DFT results

| Formula | Space group | Case | Functional | Remark | Result |
|---|---|---|---|---|---|
| Pb3BeS2Se2 | R3m | - | HSE06 | - | calculated E_gap 0.0 eV |
| U3O8 | Cmmm | started as C222 | BEEF-vdW | doubtful: it includes the strain energy of another functional's geometry | ΔE (vs. Cmmm phase) 0.03 meV per atom |